formula; symmetry; system; functional; phonon frequency below which 50% of the heat is carried for a grain size of 100 nm [cm⁻¹]; phonon frequency below which 90% of the heat is carried for a grain size of 100 nm [cm⁻¹]
NbO2I; Pnma; at 600 K; r2SCAN+rVV10; 86; 713
magnesium metasilicate (MgSiO3); #60; 300 K; DFT (r2SCAN); 134; 375
gallium selenide (GaSe); #12; 600 K; r2SCAN+rVV10; 51; 101
YMgInS4; #74; 300 K; DFT (r2SCAN); 58; 152
CdGaPS; #160; 300 K; DFT (r2SCAN); 74; 135
Ba2CoInO5; #4; 300 K; r2SCAN+U; 58; 158
NdYb3S6; #11; 600 K; r2SCAN+rVV10; 52; 102
Ba3Fe2WO9; #164; 300 K; r2SCAN+U; 80; 313
Y4GeO8; #62; 600 K; DFT (r2SCAN); 88; 294
Ba3SrRhO6; #167; 300 K; DFT (r2SCAN); 66; 198
SrGe2P2; #166; 600 K; r2SCAN+rVV10; 78; 126
SrPtRuO6; #149; 300 K; DFT (r2SCAN); 69; 160
Ca3TeSe2; #164; 300 K; r2SCAN+rVV10; 81; 161
Pa6NpN12; #148; 300 K; DFT (r2SCAN); 76; 180
Mn3PS8; #166; 300 K; r2SCAN+rVV10; 115; 228
MgMnGa2O6; #146; 300 K; r2SCAN+U; 110; 259